{"formula": "non-crystalline (Hf0.92Si0.08)O2", "xc": "r²SCAN+rVV10", "remark": "a learned potential made the glass", "density [g/cm³]": 8.826, "Young's modulus [GPa]": 144.925, "mean coordination of the cations": 6.145, "mean bond length [Å]": 2.077, "formation energy [eV/atom]": -3.661}